DFT results

tin at the symmetric [11̄0] tilt boundary Σ3 (112) of fcc rhodium, replacing Rh, 5.65 solute atoms per nm² by r²SCAN → minimum Sn-Rh distance 2.68 Å, min. Sn-Sn interatomic distance, d_min 2.69 Å, tin solute charge by Bader partitioning 0.70 e, expansion normal to the boundary relative to the clean boundary 0.21 Å